Calculations on Hf6C in P-31m with DFT-LDA yield a formation energy of -0.24 eV/atom.